DFT results

r²SCAN+rVV10 gives the band of the Zr-Cl stretch of Cl bonded to Zr (one mode per cell) at the reacting site after the step Hf-O-H* + ZrCl4 → Hf-O-ZrCl3* + HCl (earlier: HfCl4 binds at O-H and loses Cl as HCl, then H2O replaces the grafted group's Cl with OH, releasing HCl (three times)) on α-cristobalite SiO2(101) surface with 4.9 single silanol groups per nm² (1.6 nm² cell) (remark: the product may have lower forms; less sure, as it couples to atoms that were held) a share of the named motion in the band of 55 %.